| formula | symmetry | case | theory | remark | result | lab value |
|---|---|---|---|---|---|---|
| Fe2SbAsS2 | P-1, No. 2 | - | GGA-PBEsol | - | a-axis length 5.733 angstrom; unit-cell parameter b 5.834 angstrom; unit-cell parameter c 5.838 angstrom; calculated density 6.859 g cm⁻³; ⟨dNN⟩ 2.263 angstrom; minimum interatomic distance 2.170 angstrom | - |
| LaB6 | Pm-3m | - | GGA-PBEsol | - | average DOS within approximately ±0.4 eV of the Fermi level 0.129 states/eV per atom | - |
| CoCu2 | I4/mmm | - | GGA-PBE | - | magnetization M 0.54 μB/atom | - |
| α-LiIO3 | - | W substituting for I (W_I), 1 in 6 | HSE | - | computed largest gap near EF 4.250 eV; computed HOMO-LUMO gap 0.000 eV; net μ_spin per cell 1 μ_B; maximum spin magnetic moment on a single atom 0.206 μ_B | undoped LiIO3 (P63): band gap = 4.37 eV (298 K) |
| ZrHfCo4Si4 | Cmmm, No. 65 | - | DFT-LDA | - | atomic volume 12.8 Å3/atom | - |
| InAlAs2 | P-3m1 | (10-10) surface, 6.7 Å film | PBEsol+D3(BJ) | doubtful: it includes the strain energy of another functional's geometry | surface energy σ 0.99 J m-2 | - |
| SnGeSeTe(11-20) surface | R3m, No. 160 | 6.4 Å film | HSE06@PBE | - | CBM depth below vacuum 4.05 eV | - |
| GaInTe2 | - | Hg substituting for Ga (Hg_Ga) in a sheet, 1 in 9 | HSE | - | computed largest gap near EF 1.424 eV; computed HOMO-LUMO gap 0.273 eV; maximum spin magnetic moment on a single atom 0.070 μ_B | - |
| Sn5SiGe6 | P31m | - | GFN1-xTB (tight binding) | - | atomic volume 27.2 Å3/atom | - |
| vacancy-ordered double perovskite SnCs2Br6(111) surface | - | 18.7 Å film | GGA-PBEsol | - | computed band gap 1.43 eV | - |
| Sc4AlN5 | C2/m | (100) surface, 18.2 Å film | PET-OMAD-S (machine-learned potential) | - | surface energy σ 3.42 J m-2 | - |
| AgCaP | P-62m, No. 189 | - | SevenNet-0 (machine-learned potential) | - | ΔEf -0.76 eV per atom | - |
| ZrHfSi2(100) surface | Pmn2_1, No. 31 | 5.6 Å film | r²SCAN | - | average DOS within approximately ±0.2 eV of the Fermi level 0.347 states/eV per atom | - |
| c-BN | - | - | GGA-PBE | - | average ε∞ 4.547 | electronic permittivity = 4.5 (cubic, 300 K) |
| L10 ZnPd(101) surface | - | 17.7 Å film | PET-MAD-S 1.6 (machine-learned potential) | - | surface energy σ 1.24 J m-2 | - |
| CuIr2 | I4/mcm, No. 140 | - | PET-MAD-S 1.6 (machine-learned potential) | - | atomic volume 13.6 Å3/atom | - |